ωB97M-V//r2SCAN+rVV10 predicts that the reaction O-AlMe2* + H2O + H2O → O-AlMe(OH)* + CH4 + H2O (co-reactant's ligand exchange; following O-H* + AlMe3 → O-AlMe2* + CH4; the grafted Al is bonded to one O and one OH of the surface) on α-cristobalite SiO2(101) with 4.9 single silanols per nm² (1.63 nm² cell) (remark: r2SCAN+rVV10 missed its lab check on barriers) has a transition state energy with respect to the isolated reactants of -0.60 eV, an Eb,rev referenced to the adsorbed products of 1.58 eV and an overall kinetic barrier for reaction and desorption (largest cumulative climb between any state and a later one) of 0.71 eV.